ordered PdSi0.5Ge0.5 (P21, no. 4)
functional: DFT-PBE
remark: doubtful: the average over energy may be far from the value at the Fermi level itself, and can even change the other way
density of states within about 0.4 eV of the Fermi level: 0.336 states/eV per atom